Simulation summary

Task: estimate the r2SCAN meta-GGA result for Ti3VC2N2 (#139).
Answer: G-modulus 214 GPa and Young's modulus 517 GPa

Q: What does DFT (PBE) give for InAlO3 (#12)?
A: The G-modulus is 65 GPa and the Young's modulus is 169 GPa.

Q: What does r2SCAN meta-GGA give for RbC2N3 (#146) (no spin)?
A: The G-modulus is 31 GPa and the Young's modulus is 79 GPa.

Task: estimate the r2SCAN meta-GGA result for Y2RuRh (Fm-3m).
Answer: G-modulus 50 GPa and Young's modulus 131 GPa

Task: estimate the r2SCAN meta-GGA result for Mn2CuBe6 (P-3m1).
Answer: G-modulus 136 GPa and Young's modulus 294 GPa

Q: What does r²SCAN+rVV10 give for AlSbO3 (#160)?
A: The G-modulus is 58 GPa and the Young's modulus is 150 GPa.

Task: estimate the r2SCAN meta-GGA result for Ti3CrC4 (#221) (no spin).
Answer: G-modulus 193 GPa and Young's modulus 469 GPa

Q: What does r2SCAN meta-GGA give for YAg4Si2 (#65)?
A: The G-modulus is 41.9 GPa and the Young's modulus is 111 GPa.

Q: What does DFT (PBE) give for Lu2O3 (#60)?
A: The G-modulus is 75 GPa and the Young's modulus is 194 GPa.
Experiment gives Lu2O3 (Ia-3) a Young's modulus of 178 GPa (ceramic). Experiment gives Lu2O3 (Mn2O3 type, Ia-3) a shear modulus of 69.31 GPa (polycrystal, 293 K, 96% dense, resonance).

Task: estimate the DFT (PBE) result for TiAl4C4 (#164).
Answer: G-modulus 111 GPa and Young's modulus 275 GPa

Q: What does r2SCAN meta-GGA give for Be2Al3B4 (#164)?
A: The G-modulus is 94 GPa and the Young's modulus is 234 GPa.

Task: estimate the DFT (PBE) result for dolomite-type TmCr(BO3)2.
Answer: G-modulus 78 GPa and Young's modulus 202 GPa

Q: What does DFT (PBE) give for Co2Ge3S3 (#148)?
A: The G-modulus is 74 GPa and the Young's modulus is 180 GPa.

Task: estimate the r2SCAN meta-GGA result for V4CNH2 (P2/c).
Answer: G-modulus 167 GPa and Young's modulus 417 GPa

Q: What does r²SCAN+rVV10 give for layered LiRhO2 (R-3m)?
A: The G-modulus is 61.1 GPa and the Young's modulus is 160 GPa.

Q: What does r²SCAN+U give for monoclinic Li2MnO3?
A: The G-modulus is 91.3 GPa and the Young's modulus is 221 GPa.

Task: estimate the r2SCAN meta-GGA result for CaYAu2Si2 (P-6m2).
Answer: G-modulus 30 GPa and Young's modulus 77 GPa

Q: What does r2SCAN meta-GGA give for IrCuGe4 (I4/mcm)?
A: The G-modulus is 45 GPa and the Young's modulus is 116 GPa.

Task: estimate the r2SCAN meta-GGA result for Ba2GdWO6 (#225).
Answer: G-modulus 70 GPa and Young's modulus 182 GPa

Task: estimate the r2SCAN meta-GGA result for Pd4HgZn2Sn (P4/mmm).
Answer: G-modulus 22 GPa and Young's modulus 63 GPa

Task: estimate the r²SCAN+rVV10 result for AuInTe2 (Ibam).
Answer: G-modulus 13 GPa and Young's modulus 34 GPa

Task: estimate the r²SCAN+rVV10 result for Rb3Mg2HgBi3 (#59).
Answer: G-modulus 12 GPa and Young's modulus 30 GPa

Q: What does DFT (PBE) give for NdZrB2S (#156)?
A: The G-modulus is 107 GPa and the Young's modulus is 256 GPa.

Task: estimate the r²SCAN+rVV10 result for KTaF6 (#216).
Answer: G-modulus 1 GPa and Young's modulus 3 GPa

Q: What does r2SCAN meta-GGA give for MgCN2 (R-3m)?
A: The G-modulus is 31 GPa and the Young's modulus is 84 GPa.

Task: estimate the r2SCAN meta-GGA result for CrNi3B4 (#25).
Answer: G-modulus 150 GPa and Young's modulus 384 GPa

Q: What does r²SCAN+rVV10 give for ScTh2PSe4 (C2/c)?
A: The G-modulus is 35 GPa and the Young's modulus is 91 GPa.

Q: What does r2SCAN meta-GGA give for Pd6Tl2B (Fm-3m)?
A: The G-modulus is 25 GPa and the Young's modulus is 72 GPa.

Q: What does r2SCAN meta-GGA give for YCoGa5 (P4/mmm)?
A: The G-modulus is 61 GPa and the Young's modulus is 152 GPa.

Task: estimate the r²SCAN+rVV10 result for Li4EuSb2 (R-3m).
Answer: G-modulus 29.2 GPa and Young's modulus 68 GPa

Task: estimate the r²SCAN+rVV10 result for Rb3Mg2PbBi3 (#59).
Answer: G-modulus 9 GPa and Young's modulus 23 GPa